Computed values

At the r2SCAN level, BiB3O6 [P-1] shows a mass density of 4.67 g/cc, a signed distance to the hull of all other phases (positive above) of 49 meV atom⁻¹ and a cohesive energy per atom of 6.05 eV per atom. Experimentally, BiB3O6 (C2) has a density of 4.9 g/cm³.
At the r2SCAN+rVV10 level, Tl8Sm7InSe16 [C2/m] (non-spin-polarized) shows a ΔE_f of -1.46 eV per atom.
According to PBE, the (331) Ba2Rh surface [Fm-3m] has a surface energy per unit area of 0.36 J/m^2.
According to r2SCAN+rVV10, Ba2ScIn3O8 [P21/c] has a magnetization M of 0.00 μB per atom.
According to r2SCAN, SrYAl6 [P4/nmm] has a mass density of 3.23 g/cc, a signed distance to the hull of all other phases (positive above) of 60 meV atom⁻¹, a cohesive energy per atom of 3.75 eV per atom and a density of states at the Fermi level of 0.44 per eV per atom.
According to r2SCAN, Mg2ZnO3 [P-3m1] has a mass density of 4.75 g/cc, a signed distance to the hull of all other phases (positive above) of 34 meV atom⁻¹ and a cohesive energy per atom of 4.73 eV per atom.
According to r2SCAN+rVV10, the (0001) LiAlPH surface [P3m1] (remark: may be polar) has a surface energy per unit area of 1.00 J/m^2.
According to r2SCAN+rVV10, PbCuI3 [R3m] has a ΔE_f of -0.47 eV per atom.